Simulation summary

gaseous Hf(C15H39N4Si3)(Me) (C15H39N4Si3 has SMILES C[Si](C)(C)[N-]CCN(CC[N-][Si](C)(C)C)CC[N-][Si](C)(C)C), from the crystal with space group Pbca, 8 formula units per primitive cell, hypothetical packing copied from the Zr analogue | rev-vdW-DF2 | dipole moment 3.33 D | mean Hf-N bond length 2.198 Å | mean Hf-C bond length 2.260 Å